DFT results

An S atom (in CH3O3S; bonded to 3 O and C) of the adsorbed product of the step OH* + MeSO3H → O3SMe* + H2O on hydroxylated monoclinic ZrO₂(-111) surface (4.5 bridging OH/nm²) (coverage 0.75 per nm²) was studied in r2SCAN+rVV10 (remark: the product may have lower forms), where its shortest bond length S-O equals 1.46 Å, its longest bond length S-O equals 1.49 Å, its bond length S-C equals 1.76 Å and its height above the adsorbate-free surface's top heavy atom equals 1.1 Å.